First-principles data

## NbHfC (Pmn21, #31)
the Boltzmann equation for a metal (r2SCAN, scaled by Ziman's formula, with PBEsol's spin-orbit correction) results
Ziman resistivity ρe-ph at T = 77 K (r²SCAN plus SOC correction, if any): 4.14 uOhm cm

## PtTe (R-3m, #166), spin-orbit: if heavy
the Boltzmann equation for a metal (r2SCAN, scaled by Ziman's formula, with PBEsol's spin-orbit correction) results
Ziman resistivity ρe-ph at T = 77 K (r²SCAN plus SOC correction, if any): 3.16 uOhm cm

## SnZr3O (Cmcm, #63)
the Boltzmann equation for a metal (r2SCAN, scaled by Ziman's formula, with PBEsol's spin-orbit correction) results
Ziman resistivity ρe-ph at T = 77 K (r²SCAN plus SOC correction, if any): 11.33 uOhm cm

## Ta2AlC MAX phase (P63/mmc), spin-orbit: if heavy
the Boltzmann equation for a metal (r2SCAN, scaled by Ziman's formula, with PBEsol's spin-orbit correction) results
Ziman resistivity ρe-ph at T = 77 K (r²SCAN plus SOC correction, if any): 2.11 uOhm cm

## CrTaB2 (Amm2, #38), spin-orbit: if heavy
the Boltzmann equation for a metal (r2SCAN, scaled by Ziman's formula, with PBEsol's spin-orbit correction) results
Ziman resistivity ρe-ph at T = 77 K (r²SCAN plus SOC correction, if any): 2.93 uOhm cm

## IrScSb (F-43m, #216), spin-orbit: if heavy
the Boltzmann equation for a metal (r2SCAN, scaled by Ziman's formula, with PBEsol's spin-orbit correction) results
Ziman resistivity ρe-ph at T = 77 K (r²SCAN plus SOC correction, if any): 5.79 uOhm cm

## Sn3CuHf5 (P63/mcm, #193), spin-orbit: if heavy
the Boltzmann equation for a metal (r2SCAN, scaled by Ziman's formula, with PBEsol's spin-orbit correction) results
Ziman resistivity ρe-ph at T = 77 K (r²SCAN plus SOC correction, if any): 35.83 uOhm cm

## Sc2SbTe (R-3m), spin-orbit: if heavy
the Boltzmann equation for a metal (r2SCAN, scaled by Ziman's formula, with PBEsol's spin-orbit correction) results
Ziman resistivity ρe-ph at T = 77 K (r²SCAN plus SOC correction, if any): 3.74 uOhm cm